First-principles data

Formula & Symmetry & System & Method & Computed band gap [eV] & experiment \\
\hline
orthorhombic BaLaAuTe3 & Cmcm & - & HSEsol & 1.34 & - \\
tetragonal KNaCdS2 & I-4m2 & - & DD-r²SCANH+SOC & 3.33 & - \\
monoclinic BeZnAt4 & C2 & - & optPBE-vdW & 2.33 & - \\
trigonal HfZrS4 & P-3m1 & 1 + 1 superlattice & vdW-DF3-opt2 & 0.71 & - \\
tetragonal silicon dioxide & I-42d & +3% uniaxial strain along [110] & r²SCAN+D3(BJ) & 6.55 & unstrained SiO2 (phase not stated): band gap 9.1 eV (298 K) \\
tetragonal Sc6GaN7 & I4/mmm & - & r2SCAN & 0.45 & - \\
TaWAs2 & Imm2 & - & LDA & 0.00 & - \\
In3Ga4SbAs6 & Cm & - & r2SCAN & 0.00 & - \\
monoclinic indium monoselenide & C2/m & -1.5% uniaxial strain along [001] & r²SCAN+rVV10 & 1.49 & InSe (phase not stated): band gap 1.27 eV (single crystal, n-type, long-wavelength photoresponse cut-off, photocurrent spectrum cut-off) \\
Zr2VGaN & Cmc21 & - & PBEsol & 0.00 & - \\
tetragonal Ca3SbBrCl2 & P4/mmm & - & HSE06 & 2.63 & - \\
tetragonal Cs2MoOBr5 & I4mm & -1.5% biaxial strain in the (001) plane & PBEsol & 0.38 & - \\
AuGeAs2 & C2/m & at 5 GPa & PBEsol & 0.00 & - \\
trigonal Sc2InN3 & P-3m1 & at 4 GPa & r²SCAN0 & 3.11 & - \\
ZnWSe4 & C2/c & at 3 GPa & r²SCAN+rVV10 & 0.00 & - \\
Cs2HgSe & Fm-3m & - & WC & 1.64 & - \\